DFT results

| Crystal | Symmetry | System | Theory | Computed electronic band gap [eV] |
|---|---|---|---|---|
| ordered InTe0.25Se0.5S0.25 | P3m1 | P3m1 order with 0% unlike pairs | r2SCAN+rVV10 | 0.57 |